Computed values

parallel bilayer of PtSe2 on HfS2 midway between AbC AbC and AbC BcA stacking, stacking written from the bottom layer up, anion sites capitalized, lattice mismatch fully accommodated by strain by optB86b-vdW (remark: not checked against measurements) -> Δφ (electrostatic potential in vacuum, above minus below) 26.9 mV
interstitial O in amorphous In-Ga-Zn oxide (In:Ga:Zn = 5:1:6), at a site where it rests at charge 0 as a peroxide ion, with O bonded to Zn at 2.00 Å, In at 2.18 Å, and O bonded to Zn at 2.05 Å, In at 2.20 Å, In at 2.34 Å by HSE06 (remark: a learned potential made the glass; not checked against measurements, and a related check on crystals missed; the RPA puts such levels lower in energy; one site in one model; includes a lasting rearrangement of the glass) -> (2-/0) transition level below the conduction band 0.91 eV
(B, La)-codoped w-AlN with B on 4.17% and La on 4.17% of cation sites, 0 GPa, Al44B2La2N48 quasirandom supercell, single configuration by r2SCAN+rVV10 -> average Born effective charge of Al perpendicular to the c axis 2.56 e, average Born effective charge of Al along the c axis 2.72 e, average Born effective charge of B perpendicular to the c axis 2.48 e, average Born effective charge of B along the c axis 2.25 e, average Born effective charge of La perpendicular to the c axis 3.76 e, average Born effective charge of La along the c axis 3.84 e
amorphous InGaZnO4 (cooled at 270 K/ps), O atom (bonded to 2 Ga and 1 Zn at 1.83 to 2.07 Å), defect-free, quenched sample 8 by r2SCAN with semicore states (remark: such values missed their lab check; a learned potential made the glass) -> ¹⁷O QCC (C_Q) 3.39 MHz
IrO2 (space group P42/mnm, tetragonal), H at a vacancy trap on the Ir sublattice, H at a site neighboring 1 O by r2SCAN (remark: not checked against measurements) -> interstitial H–vacancy binding energy without zero-point correction (positive = attractive) 1.88 eV, ZPE-corrected binding energy of interstitial hydrogen to the vacancy (positive for attraction) 1.92 eV
bare W(110) slab, reaction [C4H9O3P]H* + MoO2Cl2 → [C4H9O3P]MoOCl2(OH)* at a full inhibitor layer of butylphosphonic acid (bound by BuPO3H2 → PC4H10O3* + ½ H2; 5.4 per nm²), less one molecule per cell,, A = 1.48 nm², P = 10 Pa by transition-state theory on optB88-vdW//r2SCAN+rVV10 (remark: not checked against measurements; from a constrained structure, not a true saddle; its electronic state is in doubt; other bonds change too; the reference layer relaxed to a lower form; the top may be a constrained point on the way into the layer; with estimated vibrations) -> base-10 logarithm of the reverse rate coefficient in s⁻¹ at 400 °C 2.1
amorphous Al2O3 with 7.2 OH per 100 Å² of surface, Mo(CO)6 adsorbed on a full inhibitor layer of hexanethiol (bound by HexSH + OH* → C6H13S* + H2O; 4.5 per nm²), simulation cell cross-section 1.11 nm² by rev-vdW-DF2//r2SCAN+rVV10 (remark: not checked against measurements; one patch of a glass that a learned potential made; the slab has a lower form) -> E_ads of the molecule (negative = bound) -0.37 eV
gas-phase reaction Zr(NEtMe)(OMe)3 → Zr(OMe)3 + NEtMe by PBE0-D3(BJ) (remark: not checked against measurements) -> DH_298 (bond dissociation enthalpy) 340.6 kJ mol⁻¹, entropy change of the reaction at 298 K and 1 bar 203 J/(mol K)